DFT results

Crystal; Method; Hole self-trapping energy from the ab initio polaron equations [eV]; Hole polaron eigenvalue above the VBM from the ab initio polaron equations [eV]; Maximum atomic displacement around the self-trapped hole [Å]; Electron self-trapping energy EST (ab initio polaron equations) [eV]; Self-trapped electron level depth (ab initio polaron equations) [eV]; Largest atomic displacement in the electron polaron [Å]
2H-silicon carbide; PBEsol; 0.00; 0.00; 0.00; 0.00; 0.00; 0.000